Calculated properties

- NiAs-type PtSb (P63/mmc), +2% biaxial strain in the (0001) plane: r2SCAN meta-GGA calculated E_gap 0.00 eV; vs lab value: unstrained PtSb (B8_1, P63/mmc): band gap = 0 eV (a metal, no gap)